We ran DFT (r2SCAN) on Zn6RuCa2 [P-3m1] and found that its N_3d(EF) of Ca in states/(eV·Ca atom) is 0.40, its N_4d(EF) of Ru in states/(eV·Ru atom) is 0.80 and its N_3d(EF) of Zn in states/(eV·Zn atom) is 0.009.

When GaNi2Y2 [Cmmm] is calculated with DFT (r2SCAN), the N_4d(EF) of Y in states/(eV·Y atom) is 0.49, the N_3d(EF) of Ni in states/(eV·Ni atom) is 0.40, the N_4s(EF) of Ga in states/(eV·Ga atom) is 0.035 and the N_4p(EF) of Ga in states/(eV·Ga atom) is 0.48.

When MnLuSi [Pnma] is calculated with DFT (r2SCAN), the N_5d(EF) of Lu in states/(eV·Lu atom) is 0.84, the N_4f(EF) of Lu in states/(eV·Lu atom) is 0.004, the N_3d(EF) of Mn in states/(eV·Mn atom) is 0.82 and the N_3p(EF) of Si in states/(eV·Si atom) is 0.15.

When Al3Ti4Y2C3 [C2/c] is calculated with DFT (r2SCAN), the N_4d(EF) of Y in states/(eV·Y atom) is 0.43, the N_3d(EF) of Ti in states/(eV·Ti atom) is 0.70, the N_3p(EF) of Al in states/(eV·Al atom) is 0.15 and the N_2p(EF) of C in states/(eV·C atom) is 0.059.

We ran DFT (r2SCAN) on In7Au4Ba3 [C2/m] and found that its N_5d(EF) of Ba in states/(eV·Ba atom) is 0.67, its N_5d(EF) of Au in states/(eV·Au atom) is 0.086, its N_5s(EF) of In in states/(eV·In atom) is 0.081 and its N_5p(EF) of In in states/(eV·In atom) is 0.59.

When SnRhBaGe [P4/nmm] is calculated with DFT (r2SCAN), the N_5d(EF) of Ba in states/(eV·Ba atom) is 0.33, the N_4d(EF) of Rh in states/(eV·Rh atom) is 0.18, the N_5s(EF) of Sn in states/(eV·Sn atom) is 0.058, the N_5p(EF) of Sn in states/(eV·Sn atom) is 0.67, the N_4s(EF) of Ge in states/(eV·Ge atom) is 0.007 and the N_4p(EF) of Ge in states/(eV·Ge atom) is 0.22.

We ran DFT (r2SCAN) on Y6CoIn2 [Imm2] and found that its N_4d(EF) of Y in states/(eV·Y atom) is 0.51, its N_3d(EF) of Co in states/(eV·Co atom) is 0.29, its N_5s(EF) of In in states/(eV·In atom) is 0.017 and its N_5p(EF) of In in states/(eV·In atom) is 0.22.

When In3S4 [Fd-3m] is calculated with DFT (r2SCAN), the N_5s(EF) of In in states/(eV·In atom) is 0.31, the N_5p(EF) of In in states/(eV·In atom) is 0.12 and the N_3p(EF) of S in states/(eV·S atom) is 0.16.

When GaZr [I41/amd] is calculated with DFT (r2SCAN), the N_4d(EF) of Zr in states/(eV·Zr atom) is 0.81, the N_4s(EF) of Ga in states/(eV·Ga atom) is 0.003 and the N_4p(EF) of Ga in states/(eV·Ga atom) is 0.10.

When U2MgCs2Te6 [C2/m] is calculated with r2SCAN+rVV10, the N_6d(EF) of U in states/(eV·U atom) is 0.048, the N_5f(EF) of U in states/(eV·U atom) is 0.70, the N_5s(EF) of Te in states/(eV·Te atom) is 0.003 and the N_5p(EF) of Te in states/(eV·Te atom) is 0.044.

When Sr2Pt3CuSb4 [P-4m2] is calculated with DFT (r2SCAN), the N_4d(EF) of Sr in states/(eV·Sr atom) is 0.24, the N_5d(EF) of Pt in states/(eV·Pt atom) is 0.28, the N_3d(EF) of Cu in states/(eV·Cu atom) is 0.11, the N_5s(EF) of Sb in states/(eV·Sb atom) is 0.055 and the N_5p(EF) of Sb in states/(eV·Sb atom) is 0.40.

We ran DFT (r2SCAN) on CuGa3 [Immm] and found that its N_3d(EF) of Cu in states/(eV·Cu atom) is 0.099, its N_4s(EF) of Ga in states/(eV·Ga atom) is 0.074 and its N_4p(EF) of Ga in states/(eV·Ga atom) is 0.30.

We ran r2SCAN+rVV10 on CuAsSe2 [Cm] and found that its N_3d(EF) of Cu in states/(eV·Cu atom) is 0.083, its N_4s(EF) of As in states/(eV·As atom) is 0.003, its N_4p(EF) of As in states/(eV·As atom) is 0.090 and its N_4p(EF) of Se in states/(eV·Se atom) is 0.082.

We ran DFT (r2SCAN) on In2Co2La7 [Cmmm] and found that its N_5d(EF) of La in states/(eV·La atom) is 1.01, its N_4f(EF) of La in states/(eV·La atom) is 0.11, its N_3d(EF) of Co in states/(eV·Co atom) is 0.41, its N_5s(EF) of In in states/(eV·In atom) is 0.034 and its N_5p(EF) of In in states/(eV·In atom) is 0.57.

We ran r2SCAN+rVV10 on La5Te5S [C2/m] and found that its N_5d(EF) of La in states/(eV·La atom) is 0.76, its N_4f(EF) of La in states/(eV·La atom) is 0.13, its N_5s(EF) of Te in states/(eV·Te atom) is 0.001, its N_5p(EF) of Te in states/(eV·Te atom) is 0.062 and its N_3p(EF) of S in states/(eV·S atom) is 0.034.

When ZnCuYLa [F-43m] is calculated with DFT (r2SCAN), the N_5d(EF) of La in states/(eV·La atom) is 0.99, the N_4f(EF) of La in states/(eV·La atom) is 0.11, the N_4d(EF) of Y in states/(eV·Y atom) is 0.77, the N_3d(EF) of Cu in states/(eV·Cu atom) is 0.14 and the N_3d(EF) of Zn in states/(eV·Zn atom) is 0.012.

We ran DFT (r2SCAN) on WMnCu6Se8 [P-4m2] and found that its N_3d(EF) of Cu in states/(eV·Cu atom) is 0.12, its N_3d(EF) of Mn in states/(eV·Mn atom) is 0.55, its N_5d(EF) of W in states/(eV·W atom) is 0.11 and its N_4p(EF) of Se in states/(eV·Se atom) is 0.25.

We ran DFT (r2SCAN) on TiCr3Cu2S8 [R-3m] and found that its N_3d(EF) of Cu in states/(eV·Cu atom) is 0.47, its N_3d(EF) of Cr in states/(eV·Cr atom) is 0.34, its N_3d(EF) of Ti in states/(eV·Ti atom) is 0.19 and its N_3p(EF) of S in states/(eV·S atom) is 0.35.

We ran DFT (r2SCAN) on SnNb14Sb [Cmmm] and found that its N_4d(EF) of Nb in states/(eV·Nb atom) is 0.82, its N_5s(EF) of Sn in states/(eV·Sn atom) is 0.037, its N_5p(EF) of Sn in states/(eV·Sn atom) is 0.24, its N_5s(EF) of Sb in states/(eV·Sb atom) is 0.034 and its N_5p(EF) of Sb in states/(eV·Sb atom) is 0.19.

When Li2B24C [P-4n2] is calculated with DFT (r2SCAN), the N_2p(EF) of B in states/(eV·B atom) is 0.17 and the N_2p(EF) of C in states/(eV·C atom) is 0.53.

We ran DFT (r2SCAN) on Sc3RuPt2 [P-3m1] and found that its N_3d(EF) of Sc in states/(eV·Sc atom) is 0.39, its N_4d(EF) of Ru in states/(eV·Ru atom) is 0.76 and its N_5d(EF) of Pt in states/(eV·Pt atom) is 0.42.

We ran r2SCAN+rVV10 on ScBaSe2 [R-3m] and found that its N_5d(EF) of Ba in states/(eV·Ba atom) is 0.56, its N_3d(EF) of Sc in states/(eV·Sc atom) is 1.19 and its N_4p(EF) of Se in states/(eV·Se atom) is 0.056.

We ran DFT (r2SCAN) on AlCuCaGe2 [I-4m2] and found that its N_3d(EF) of Ca in states/(eV·Ca atom) is 0.37, its N_3d(EF) of Cu in states/(eV·Cu atom) is 0.12, its N_3p(EF) of Al in states/(eV·Al atom) is 0.21, its N_4s(EF) of Ge in states/(eV·Ge atom) is 0.13 and its N_4p(EF) of Ge in states/(eV·Ge atom) is 0.28.

We ran r2SCAN+rVV10 on Ag4Ge2Te5 [R-3m] and found that its N_4d(EF) of Ag in states/(eV·Ag atom) is 0.17, its N_4s(EF) of Ge in states/(eV·Ge atom) is 0.15, its N_4p(EF) of Ge in states/(eV·Ge atom) is 0.077, its N_5s(EF) of Te in states/(eV·Te atom) is 0.005 and its N_5p(EF) of Te in states/(eV·Te atom) is 0.69.